Computed values

When MnWVTi [F-43m, No. 216] is calculated with DFT-r2SCAN, the calculated E_g is 0.0 eV.
When a neutral barium-site vacancy (site 1 of 2) in TlBa2KI6 [R3, No. 146] (30-atom cell, μ_i = μ_i(pure element)) is calculated with DFT-PBEsol, the formation energy is 6.6 eV.
When the (11-20) surface of Y2AuCuSi2 [P-6m2] (6.3 Å film) is calculated with DFT-r2SCAN, the surface formation energy is 1.6 J/m^2.
When a (101)-oriented surface of Al5CuRu4 [P4/m, No. 83] (film 11.0 angstroms in thickness) is calculated with DFT-r2SCAN, the surface formation energy is 2.8 J/m^2.
We ran r2SCAN+rVV10 on Ni5Si2 [Cccm] and found that its electronic density of states near the Fermi level (within about 0.4 eV) is 0.571 states/eV per atom.
When a nanosheet of Sb2S2Te [R3m, No. 160] (2 layers thick) is calculated with PBEsol+D3(BJ)-ATM, the cleavage energy is 0.7 J/m^2.
We ran r2SCAN+SOC on WZnAl2 [I-4m2] and found that its electronic density of states near the Fermi level (within about 0.4 eV) is 0.146 states/eV per atom.
When a neutral copper-site vacancy (next to 3 Al, 10 Cu and 1 Ru) in AlCu9NiRu [P3m1, No. 156] (36-atom cell, μ_i = μ_i(pure element)) is calculated with DFT-PBEsol, the formation energy is 0.8 eV.